First-principles data

Q: What does PBEsol give for Ba2HfO6Ru (space group P4/mmm, no. 123) (under biaxial strain of +1.6% in the (001) plane) (remark: not the ground state)?
A: The volume per atom is 13.9 Å3/atom.

Task: estimate the PBE+D3(BJ) result for CaCd2Cl8Mg (space group P2/m, no. 10) (strained +3.38% in shear between [010] and [100]).
Answer: calculated VBM–CBM gap 3.81 eV

Task: estimate the r2SCAN result for ZnInAlO4 (space group Imma).
Answer: cell parameter a 5.903 angstrom, b 6.120 angstrom, cell length c 8.571 angstrom, mass per unit volume 5.816 g/cm^3, ⟨d_NN⟩ 1.970 angstrom and minimum first-shell distance around O 1.912 angstrom

Task: estimate the optB86b-vdW result for C3GeNb3Sn (space group P3m1, no. 156).
Answer: volume per atom 17.1 Å3/atom